Formula; Case; Method; Result
AlN; nearest-neighbor Mg_Al–Si_Al pair, charge +1, spin 1/2, about C1 symmetry, nucleus: Al with 4 N at 1.86 to 1.91 Å, 1.91 Å from the atom with the most spin; DD-PBE0 on HSE06 geometries; "²⁷Al quadrupolar coupling constant 5.67 MHz; spin-up minus spin-down electron count in the atom's Voronoi cell -0.004 electrons"
sapphire (Al2O3); nearest-neighbor Ca_Al–F_O pair, charge +1, spin 1/2, about C1 symmetry, nucleus: Al with 6 O at 1.85 to 1.97 Å, 1.87 Å from the atom with the most spin; hybrid DFT (HSE06); "²⁷Al quadrupolar coupling constant 1.26 MHz; electric field gradient asymmetry parameter 0.63; spin-up minus spin-down electron count in the atom's Voronoi cell -0.004 electrons; spin-up minus spin-down s occupation in the atom's PAW sphere -0.001 electrons; atomic p spin population ρ_p (PAW sphere) -0.003 electrons; d-orbital spin population in the atom's PAW sphere -0.001 electrons"